We ran r2SCAN on the inner-shell 2p electrons of Cu atoms in tetragonal copper(II) oxide [P4$_{2}$/mmc] (reference: copper, in space group 225) (remark: Divalent Cu's line probably comes out about 2 eV too low, so even the shift's sign may be wrong) and found that its core-level-to-VBM binding energy difference is 931.52 eV, its core-level binding energy shift is -1.18 eV and its final-state contribution to the core-level shift is -1.50 eV.